Calculated properties

## TiN(100) (bare) versus OH-terminated a-SiO2 at 4.1 per nm², initial uptake of WF6 after the inhibitor bis(dimethylamino)dimethylsilane (100 Pa; a full layer wherever it stays), gas-phase precursor at a pressure of 10 Pa
transition-state theory on rev-vdW-DF2//r2SCAN+rVV10 (no better than guessing on published processes) results
remark: this method missed its lab check on sticking probabilities; first steps on ideal surfaces, not a film's selectivity; one patch of a glass that a learned potential made; the slab has a lower form; this approach missed its lab check on selectivity
log10 of the uptake rate on TiN(100) over that on SiO2 (250 °C): 15.4